Computed values

According to HSE06 on r2SCAN geometries, a Ga atom (bonded to 6 O; to 5 O without the defect; 3.65 Å from the defect) at interstitial H (charge -1; as H on metal; nearest metals Ga at 1.8 Å, In at 2.0 Å, In at 2.7 Å, In at 3.0 Å and Ga at 3.0 Å) in amorphous InGaZnO_x (In/Ga/Zn molar ratio 2/2/1) (remark: such values missed their lab check; a learned potential made the glass; usually not the lowest form at this charge) has a quadrupole coupling C_Q of ⁷¹Ga of -18.4 MHz.

At the collision theory for hard spheres 5 Å across level, the gas-phase insertion Al(CH3CH(CH3)O)(CH3)2 + SiCl2 → Al(CH3CH(CH3)O)(SiCl2CH3)(CH3) (remark: not checked against measurements; no saddle was found, and the real rate may be far lower; may be far slower at low pressure) shows a log10 of an upper bound on the rate constant in cm³ molecule⁻¹ s⁻¹ (100 °C, high-pressure limit) of -9.5, a log10 of an upper bound on the rate constant in cm³ molecule⁻¹ s⁻¹ (200 °C, high-pressure limit) of -9.5, a log10 of an upper bound on the rate constant in cm³ molecule⁻¹ s⁻¹ (300 °C, high-pressure limit) of -9.4 and a log10 of an upper bound on the rate constant in cm³ molecule⁻¹ s⁻¹ (400 °C, high-pressure limit) of -9.4.

According to PBEsol on rescaled r2SCAN geometries, an unsupported nanowire of diameter 0.49 nm with its axis along [110], made of Ru-Al compound RuAl (Pm-3m, cubic) (6 atoms per unit cell, composition Al3Ru3, T = 300 K, transport along the wire axis) (remark: not checked against measurements; partly reconstructed from the ideal cut; functionals differ widely on its moments; its moments gain little, and may vanish with more k-points) has a ballistic conductance of 1.19 G₀, a ballistic conductance per cross-sectional area of 0.491 ×10¹⁵ S/m², a ratio to the bulk's ballistic conductance per area of 0.358, a ratio to the bulk's conductivity (at the same constant relaxation time) of 0.190 and a share of the ballistic conductance in the majority spin channel of 56 %.

According to PBE0-D3(BJ)//ωB97X-D3(BJ), the reactant complex of the gas-phase abstraction Pt(MeCp)(CH3)3 + Cl → Pt(cyclo[C(CH2)CHCHCHCH])(CH3)3 + HCl (doublet state) (remark: not checked against measurements) has an enthalpy at 298 K relative to the separated reactants of -125.7 kJ/mol.

According to ωB97M-V/SMD//B3LYP-D4, the second transition state in the aqueous cleavage of the Ge-Ge bond of GeH(OH)2-GeH3 (a cluster model of germanium) by OH⁻ (3 further explicit waters, etchant at 1 mol/L, associative path; at this point: Ge-Ge breaks) has a Ge-Ge Wiberg bond order (bond to the leaving group) of 0.27, an intrinsic atomic orbital charge on the central Ge of 1.39 e and an intrinsic atomic orbital charge on the leaving Ge of -0.33 e.

At the optB88-vdW//PBE0-D3(BJ) level, the gas-phase reaction SiF3I → SiF3 + I shows a reaction enthalpy at 298 K of 307.6 kJ/mol.

According to vdW-DF2, SiMe4 adsorbed on TiN(111), with a full layer of NH in the places of the next N (adsorbed without dissociation, 1.08/nm²) (remark: not checked against measurements; an idealized termination) has an adsorption energy (negative if bound) of -0.42 eV.

According to harmonic transition-state theory on optB88-vdW//rev-vdW-DF2, SiH3SiH2* → SiH3* + SiH2* on Ni(111) (remark: the same calculation in rev-vdW-DF2 missed its lab check on barriers; the path may rise further; a lower path, on which other bonds change too, may exist; only an estimate, as no saddle converged; further bonds break past the saddle) has a log10 of the forward rate constant in s⁻¹ (200 °C) of 6.7, a log10 of the forward rate constant in s⁻¹ (300 °C) of 7.7, a log10 of the forward rate constant in s⁻¹ (400 °C) of 8.3 and a log10 of the backward rate constant in s⁻¹ (300 °C, per site at unit coverages) of -1.4.

According to scalar-relativistic r2SCAN, an isolated pair of neutral Rb and Te atoms (lowest electronic state found, spin-unrestricted) has a net number of unpaired spins (2.2 Å apart) of 1, a net number of unpaired spins (2.4 Å apart) of 1 and a net number of unpaired spins (2.6 Å apart) of 1.

At the RPBE on r2SCAN geometries level, vacancy-mediated migration of molybdenum in tantalum nitride (Ta4N3) (I4/mmm, tetragonal) (ordered compound, not a random alloy, X_Ta–V_Ta pair (X = migrating atom)) (remark: not checked against measurements; activation energies built on it missed their lab check) shows a migration barrier (within the (001) plane) of 4.34 eV, a upper bound on the migration barrier (in all three dimensions) of 4.73 eV and a top of the highest hop in which the guest moves (above the lowest guest-vacancy pair) of 3.03 eV.

According to DD-RSH-CAM, hydrogen on the nitrogen site in zinc-blende BN has a distance from the H atom to its nearest neighbour, N (charge -2) of 1.03 Å and a displacement of the H atom from the lattice site (charge -2) of 1.94 Å.

At the B2GP-PLYP-D3(BJ)//ωB97X-D3(BJ) level, the reaction TaF5(AsH3)(g) → TaF5(g) + AsH3(g) (remark: not checked against measurements) shows a bond dissociation energy at 0 K of 0.58 eV.

At the r2SCAN-D4//ωB97X-D3(BJ) level, the gas-phase dissociative ionization e⁻ + IrCp(CO)(NH3) → Ir(CO)(NH3) + Cp⁺ + 2 e⁻ (remark: not checked against measurements) shows a thermochemical threshold energy at 0 K of 11.04 eV.

At the r2SCAN+rVV10 level, polar orthorhombic (Pca21) ZrO2 with Sn on 12.5% of the cation sites (stress-free, one quasi-random Zr28Sn4O64 cell) shows a mean static permittivity (at fixed strain) of 25.2, a static permittivity along the long axis a (at fixed strain) of 20.1, a static permittivity along b (at fixed strain) of 26.3 and a static permittivity along the polar axis c (at fixed strain) of 29.2.

At the HSE06 on r2SCAN geometries level, an O atom (bonded to 4 In; 3.36 Å from the defect) at interstitial H (charge -1; as a hydroxyl; nearest metals Ga at 2.5 Å, In at 2.6 Å, In at 2.9 Å, Ga at 2.9 Å and In at 3.0 Å) in reduced-density amorphous InGaZnO4 (ρ = 5.24 g cm⁻³) (remark: such values missed their lab check; a learned potential made the glass; metals trap two of the electrons, and in HSE06 such forms are almost never as stable as charge +1; includes a lasting rearrangement of the glass; the sign means little, as η is near 1) shows a quadrupole coupling C_Q of ¹⁷O of 3.75 MHz.

According to one-shot HSE06 on r2SCAN+rVV10 orbitals and geometries, a free-standing (011) film of 12 cation layers cut from polar orthorhombic (Pca21) ZrO2 (polar axis c, bare, faces named by its polarization as cut) (remark: not checked against measurements) has an energy of the crystal that it was cut from relative to the bulk monoclinic (P21/c) phase of 62.4 meV per cation.

According to r2SCAN ΔSCF on r2SCAN+rVV10 geometries, a surface Co atom (bonded to 7 Si, and to C of the adsorbate; 0.7 Å below the adsorbate-free surface's top heavy atom) beside intact adsorbed CO2 on pristine CoSi2(111) terminated by a complete Si–Co–Si triple layer (θ = 0.91 nm⁻²) (remark: its lab check passed, but had no case like this) has a core-level Co 2p3/2 binding-energy shift (relative to the substrate's own line) of 0.35 eV, an initial-state part of the Co 2p3/2 shift (relative to the substrate's own line) of 0.36 eV and a final-state (screening) part of the Co 2p3/2 shift (relative to the substrate's own line) of -0.01 eV.

According to r2SCAN ΔSCF on r2SCAN+rVV10 geometries, an I atom (bonded to 3 Mo of the surface; one of 2 alike) of reacted SiH2I2 (split into SiH2 (on O) and 2 × I (on Mo)) on Mo(110)-(2×1) with 0.5 ML of O in threefold hollow sites (θ = 0.89 nm⁻²) (remark: its lab check passed, but had no case like this; other products may be lower) has a core-level I 3d5/2 binding energy (from the Fermi level, calibrated to one measured line) of 619.57 eV.

At the LAK on r2SCAN geometries level, an O atom (bonded to 1 In, 1 Ga and 2 Zn; 3.53 Å from the defect) at interstitial H (charge +1; as a hydroxyl; nearest metals Zn at 2.5 Å, Zn at 2.6 Å, In at 2.8 Å, Zn at 2.8 Å and Zn at 2.9 Å) in amorphous In-Ga-Zn oxide (In:Ga:Zn = 1:1:2) (remark: such values missed their lab check; a learned potential made the glass; the sign means little, as η is near 1) shows a quadrupole coupling C_Q of ¹⁷O of -2.50 MHz.

According to r2SCAN-D4//ωB97X-D3(BJ), the gas-phase dissociative ionization e⁻ + BMe2(OiPr) → BMe2⁺ + OiPr + 2 e⁻ (remark: not checked against measurements) has a thermochemical threshold energy at 0 K of 11.65 eV.

According to LAK on r2SCAN geometries, SiGe (F-43m) with 6.25% of the Ge atoms replaced by Bi (1.5×10²¹ cm⁻³) (chemically ordered alloy, periodic neutral impurities, r2SCAN lattice of the undoped host, spin-orbit coupling neglected) (remark: not checked against measurements) has an energy of the conduction valley at L relative to the band edge (undoped host) of 0.450 eV and a change on doping in the energy of the conduction valley at L relative to the band edge of 0.040 eV.

At the PBEsol (partly with r2SCAN force constants) + T-matrix and Boltzmann transport level, zinc on the beryllium site in wurtzite BeO (q = -2, defect density 1×10²⁰ cm⁻³, RTA at 300 K, without phonon-carrier scattering) (remark: the same calculation in r2SCAN missed its lab check on dopants that give free carriers; the defect's scattering is probably a little low) shows a phonon frequency (below which 50% of the heat is carried) of 8.5 THz and a phonon mean free path (below which 50% of the heat is carried) of 28 nm.

At the r2SCAN with semicore states level, an O atom (bonded to 3 In at 2.04 to 2.16 Å) in amorphous InGaZnO_x (In/Ga/Zn molar ratio 10/1/1) (quenched sample no. 3, free of defects) (remark: such values missed their lab check; a learned potential made the glass) shows a quadrupole coupling C_Q of ¹⁷O of 4.51 MHz.

According to RPBE//rev-vdW-DF2, cyclo[C(CH2CH3)CH2CH2CH2CH] adsorbed on Si-terminated IrSi(011) (axes b < a < c) (remark: the same calculation in rev-vdW-DF2 missed its lab check) has an adsorption energy (negative if bound) of 0.14 eV and a formation energy (against CH4(g) and H2(g)) of 6.93 eV.

At the scalar-relativistic r2SCAN level, a neutral Mn atom interacting with a neutral Sn atom in vacuum (lowest-lying state found, rV(r)/(Z_1Z_2) in atomic units) (remark: not checked against measurements) shows a screening function (1.3 Å apart) of 0.00325, a screening function (1.4 Å apart) of 0.00229, a screening function (1.5 Å apart) of 0.00157, a screening function (1.6 Å apart) of 0.00107, a screening function (1.8 Å apart) of 0.000411 and a screening function (2 Å apart) of 4.32e-05.

According to PBEsol + Boltzmann transport with a constant mean free path, LuAgSn (P-62m) (r2SCAN structure) (remark: the same calculation in r2SCAN missed its lab check; so anisotropic that a polycrystal's value can lie far from the mean) has an ordinary weak-field Hall coefficient at 295 K (negative if electron-like) (field along a) of -13.0 ×10⁻¹⁰ m³/C, an ordinary weak-field Hall coefficient at 295 K (negative if electron-like) (field along c) of 53.2 ×10⁻¹⁰ m³/C and an ordinary weak-field Hall coefficient at 295 K (negative if electron-like) (averaged over directions) of 9.06 ×10⁻¹⁰ m³/C.

According to PBE0-D3(BJ), the gas-phase reaction MoCp2H2 → MoCp2H + H (remark: not checked against measurements) has a bond dissociation enthalpy at 298 K of 269.0 kJ/mol and a reaction entropy at 298 K and 1 bar of 124 J/(mol K).

According to HSE06 on r2SCAN geometries, an H atom (neighbours Zn at 1.74 Å (which has 4 O), Zn at 1.76 Å (4 O); nearest O at 2.28 and 2.42 Å) with the most spin in its sphere at interstitial H (charge 0; as H on metal; nearest metals Zn at 1.7 Å, Zn at 1.8 Å, Ga at 2.9 Å, Ga at 3.0 Å and In at 3.1 Å) in amorphous In-Ga-Zn oxide (In:Ga:Zn = 1:4:1) (remark: a learned potential made the glass; the structure isn't a minimum in HSE06; this form is never the stable one in HSE06) has a net s spin on the atom (in its PAW sphere) of 0.226 electrons.

At the r2SCAN-D4//ωB97X-D3(BJ) level, the gas-phase dissociative ionization e⁻ + TiCl2(NMe2) → TiCl(NMe2) + Cl⁺ + 2 e⁻ (remark: not checked against measurements) shows a thermochemical threshold energy at 0 K of 18.01 eV.

At the ωB97M-V//ωB97X-D3(BJ) level, gaseous HfCpMe3 (name: (cyclopentadienyl)trimethylhafnium) (remark: not checked against measurements; the ion is at best metastable) shows an adiabatic electron affinity of -0.30 eV and an anion vertical detachment energy of 0.32 eV.

According to RPBE ΔSCF on r2SCAN+rVV10 geometries, a C atom (bonded to F and 2 C, and to Ir of the surface; one of 2 alike) of intact adsorbed hexafluorobutadiene on p(2×2)-O/Ir(111) (0.25 ML, fcc hollow) (θ = 0.98 nm⁻²) (remark: its lab check passed, but had no case like this; at best metastable, as a reacted form is lower; a bond of the surface opens) has a core-level C 1s binding energy (from the Fermi level, calibrated to one measured line) of 286.19 eV.

At the harmonic transition-state theory on optB88-vdW//rev-vdW-DF2 level, the reaction Ni(Me-amd)2* → Ni(CH3NC(CH3)NCH2)(Me-amd)* + H* on Ni/Si-terminated NiSi(111) (Me-amd: N,N'-dimethylacetamidinate) (remark: the same calculation in rev-vdW-DF2 missed its lab check on barriers) shows a log10 of the forward rate constant in s⁻¹ (200 °C) of -1.4, a log10 of the forward rate constant in s⁻¹ (300 °C) of 1.0, a log10 of the forward rate constant in s⁻¹ (400 °C) of 2.7, a log10 of the backward rate constant in s⁻¹ (300 °C, per site at unit coverages) of -8.8 and a log10 of the reaction probability per collision from the gas (300 °C) of 0.0.